Calculated properties

| Formula | Case | Theory | Remark | E − E$_{wz}$ [meV per formula unit] |
|---|---|---|---|---|
| layered hexagonal phase of ZnO containing lithium at 25% and indium at 25% of the cation sites, constrained to stay flat | stress-free, one quasi-random Zn24Li12In12O48 cell | PBEsol | not checked against measurements | 45.4 |